Computed values

HSE06 predicts that Ag<sub>2</sub>ZnSiS<sub>4</sub> [I-4] ((001) plane strained biaxially by -4.5%, remaining dimensions unchanged) has a mean nearest-neighbor separation of 2.213 Å, a minimum first-shell coordination distance d<sub>min</sub> of Zn of 2.283 Å and a longest Zn bond length in the first coordination shell of 2.283 Å.
r2SCAN+D4 gives Al<sub>3</sub>S<sub>4</sub> [P-43m] a formation enthalpy of -1.06 eV atom⁻¹.
PBEsol gives Sr<sub>2</sub>MgTe<sub>3</sub> [P-3m1] a compression modulus of 40 GPa.
PBEsol predicts that In<sub>6</sub>PN<sub>2</sub>Sb<sub>3</sub> [Cm] has a formation enthalpy of 0.22 eV atom⁻¹.
SCAN gives MnPt7Si2 [I4/mmm] a D(E) averaged from about 0.2 eV below to about 0.2 eV above E<sub>F</sub> of 0.418 states/eV per atom, a spin polarization near E<sub>F</sub> of 0.26 % and a largest local magnetic moment (spin contribution) of 4.088 μB.
HSE06 predicts that NbCu<sub>6</sub>Al<sub>5</sub> [Cmmm] has an atomic volume of 13.7 A^3/atom.
HSE06+D3(BJ) predicts that HfTiS<sub>4</sub> [P-3m1] has a calculated lowest direct bandgap of 1.107 eV and a hole effective mass (harmonic mean over directions) of 2.625 m_e.
r2SCAN+D3(BJ) predicts that ZrSnPtSe3Te3 [Cm] (+0.8% biaxial strain in the (100) plane) has an atomic volume of 27.0 A^3/atom.
r2SCAN+rVV10 gives Tl<sub>2</sub>Se [P-3m1] a D(E) averaged from about 0.2 eV below to about 0.2 eV above E<sub>F</sub> of 0.044 states/eV per atom.
HSE06 gives Ti<sub>3</sub>Co<sub>2</sub>Al<sub>3</sub> [P-62m] a calculated band-gap energy of 0.00 eV.
DD-PBE0 predicts that CaLiSeF [P4/nmm] has a calculated band-gap energy of 4.58 eV.
r2SCAN predicts that RuBi<sub>2</sub> [C2/m] has an atomic volume of 26.0 A^3/atom.
MACE-MPA-0 (machine-learned potential) gives Fe<sub>2</sub>PdNi<sub>9</sub> [P4/mmm] a compression modulus of 203 GPa.
HSE12s predicts that Rh<sub>2</sub>In<sub>3</sub> [P-3m1] has an atomic volume of 19.0 A^3/atom.
EV93 predicts that La<sub>6</sub>GeTe<sub>3</sub>S<sub>2</sub> [C2/m] has a D(E) averaged from about 0.4 eV below to about 0.4 eV above E<sub>F</sub> of 0.506 states/eV per atom.
SOGGA predicts that V<sub>5</sub>C<sub>3</sub>P<sub>2</sub> [R-3m] (fixed Ti<sub>5</sub>C<sub>3</sub>P<sub>2</sub> cell) has a D(E) averaged from about 0.2 eV below to about 0.2 eV above E<sub>F</sub> of 0.729 states/eV per atom.
r2SCAN+rVV10 predicts that TiPbC<sub>2</sub> [P3m1] (fixed GePbC<sub>2</sub> cell) has a calculated band-gap energy of 0.00 eV.
HSEsol predicts that PbMoF6 [I4/m] has a magnetization M of 0.25 μ_B/atom.
PBEsol gives La<sub>4</sub>Al<sub>3</sub>In [C2/m] an elastic Debye temperature θ<sub>D</sub> of 265.1 K.
PBEsol+DMFT predicts that Fe<sub>5</sub>Sn [P-3m1] ((0001) plane strained biaxially by -4.5%, remaining dimensions unchanged) has a highest long-lived on-site d-electron moment in the paramagnetic (PM) phase of 2.108 μB and a highest instantaneous on-site magnetic moment of the d electrons of 2.462 μB.
HSE06 predicts that CsMnFeCl<sub>6</sub> [P312] (remark: not the ground state) has a formation enthalpy of -1.55 eV atom⁻¹.
PET-OMAD-S (machine-learned potential) gives okayamalite (Ca<sub>2</sub>B<sub>2</sub>SiO<sub>7</sub>) (uniaxial strain ε = +2% along [100]) a strain energy of 3.028 meV per atom and an axial stress under uniaxial loading (tensile positive) of 4.795 GPa.
HSE06 predicts that Mg<sub>2</sub>Sc<sub>2</sub>O<sub>5</sub> [P6<sub>3</sub>/mmc] (uniaxial strain ε = -3% along [1-100]) has a calculated lowest direct bandgap of 5.146 eV, a strain energy of 5.310 meV per atom and an axial stress under uniaxial loading (tensile positive) of -4.452 GPa.
PBEsol gives Co2Ni3Al4 [Pmmm] a magnetization M of 0.38 μ_B/atom.